{"compound": "2H-WTe2", "space_group": "P6_3/mmc", "method": "DFT-LDA", "volume [Å³ per atom]": 24.2}
{"compound": "CuPdLa4O8", "space_group": "C2/m", "method": "DFT (PBE)", "density of states within about 0.4 eV of the Fermi level [states/eV per atom]": 0.219}
{"compound": "WReS4", "space_group": "P-3m1", "method": "PBE+D3(BJ)", "volume [Å³ per atom]": 17.1}
{"compound": "LiNbO3-type TaLiO3", "method": "DFT (PBE)", "remark": "without LO-TO splitting", "highest zone-center phonon [cm⁻¹]": 883}
{"compound": "cubic Si3N4", "system": "under biaxial strain of +1.6% in the (110) plane, other dimensions fixed", "method": "DFT (PBEsol)", "remark": "doubtful", "hole mass (harmonic mean over directions) [m_e]": 0.770}
{"compound": "ReW3Se8", "space_group": "P-6m2", "system": "pressurized to 1.5 GPa", "method": "rVV10", "magnetic moment [μB per atom]": 0.04}
{"compound": "Ba2TeO5", "space_group": "C2/c", "method": "HSE06@PBE", "calculated smallest direct gap [eV]": 4.142}
{"compound": "PbHfSr2O6", "space_group": "I4/m", "method": "DFT (PBEsol)", "volume [Å³ per atom]": 14.0}
{"compound": "Ru2Pt", "space_group": "C2/m", "method": "DFT (PBE)", "density of states within about 0.2 eV of the Fermi level [states/eV per atom]": 0.950}
{"compound": "L12 PtFe3", "space_group": "Pm-3m", "method": "MS2", "density of states within about 0.2 eV of the Fermi level [states/eV per atom]": 1.008, "mean Fermi velocity [10⁵ m/s]": 3.275, "spin polarisation near the Fermi level [%]": -64.06, "largest spin moment on one atom [μB]": 2.801, "experiment": "ordered moment = 2.7 μB (ordered fcc, for Fe)"}
{"compound": "ordered Hf0.5Ti0.5O2", "space_group": "P-4m2", "system": "pressurized to 12 GPa", "method": "r2SCAN meta-GGA", "remark": "doubtful", "electron effective mass [electron masses]": 1.11}
{"compound": "Eu3Ge2Si3", "space_group": "P-62c", "method": "PBE+U", "largest spin moment on one atom [μB]": 6.720}